amorphous N50Si40H10 at 2.869 g/cm³ by r²SCAN+rVV10 (remark: a learned potential made the glass; this method failed its lab check; its conductivities tend to be low) → harmonic Allen-Feldman heat conductivity at room temperature 1.36 W/(m K), thermal diffusivity κ/(ρc) at room temperature 0.654 mm²/s